## VSn2PtS8, atomically thin sheet, strained +1.6% along both in-plane axes
PET-OMat-S (machine-learned potential) results
strain energy Es: 4.870 meV per atom
average in-plane stress σ2D (+ tensile, − compressive): 1.263 N/m

## Fe2Ni5 (C2/m), under biaxial strain of +4.5% in the (001) plane, other dimensions fixed
SevenNet-l3i5 (machine-learned potential) results
strain energy Es: 48.24 meV per atom
mean in-plane stress (negative in compression): 15.04 GPa

## anatase-type zirconium oxide, under biaxial strain of -3% in the (110) plane, other dimensions fixed
DFT-LDA results
strain energy Es: 33.20 meV per atom
mean in-plane stress (negative in compression): -13.52 GPa

## delafossite copper tantalum nitride (R-3m), ε = -3% along [1-100], all other strain components zero
PET-OMAD-S (machine-learned potential) results
strain energy Es: 11.82 meV per atom
uniaxial normal stress (compression negative): -10.62 GPa

## Ga2BAs3 (P3m1), +3.6% isotropic strain within the (10-10) plane
PET-MAD-S 1.6 (machine-learned potential) results
strain energy Es: 27.50 meV per atom
mean in-plane stress (negative in compression): 5.824 GPa

## Hf2ZrTiSi4 (Pm), +1.6% biaxial strain in the (010) plane, other dimensions held
PET-OMAD-S (machine-learned potential) results
strain energy Es: 8.289 meV per atom
mean in-plane stress (negative in compression): 4.891 GPa

## ordered Cd0.25Zn0.75S0.75Se0.25 (Cm), under biaxial strain of +1.6% in the (001) plane, other dimensions fixed
r²SCAN results
strain energy Es: 5.259 meV per atom
mean in-plane stress (negative in compression): 2.334 GPa

## Ba2SnTiO6 (Amm2), +1.5% [010] uniaxial strain
GGA-PBEsol results
strain energy Es: 1.902 meV per atom
uniaxial normal stress (compression negative): 3.185 GPa

## MgY2NiAg (Cmmm), under biaxial strain of +4.5% in the (100) plane, other dimensions fixed
GGA-PBEsol results
strain energy Es: 37.34 meV per atom
mean in-plane stress (negative in compression): 5.607 GPa

## YFe3 (R-3m), -2% isotropic strain within the (0001) plane
PET-OMat-S (machine-learned potential) results
strain energy Es: 5.995 meV per atom
mean in-plane stress (negative in compression): -3.209 GPa

## MnCo (R-3m), ε = +2% along [11-20], all other strain components zero
MACE-MPA-0 (machine-learned potential) results
strain energy Es: 3.705 meV per atom
uniaxial normal stress (compression negative): 5.202 GPa

## In2Ga4Se3S3, sheet, +6% uniaxial strain along a shortest lattice vector
GGA-PBEsol results
strain energy Es: 19.71 meV per atom
in-plane uniaxial stress (+ tensile, − compressive): 3.357 N/m